Calculated properties

We ran DFT-r2SCAN on Y on Hf's site next to a vacancy of O in monoclinic HfO2 (P21/c) (charge -1, on the O site with 3 Hf at 2.04 to 2.14 Å) (remark: the vacancy's electrons may be shared out unevenly) and found that its net Bader charge of one oxygen atom located 2.2 Å from the centre of the defect is -1.32 e, its net Bader charge of one oxygen atom located 2.4 Å from the centre of the defect is -1.32 e, its net Bader charge of one oxygen atom located 2.5 Å from the centre of the defect is -1.37 e, its net Bader charge of one oxygen atom located 2.6 Å from the centre of the defect is -1.36 e, its net Bader charge of one hafnium atom located 2.6 Å from the centre of the defect is 2.19 e and its net Bader charge of one hafnium atom located 2.8 Å from the centre of the defect is 2.01 e.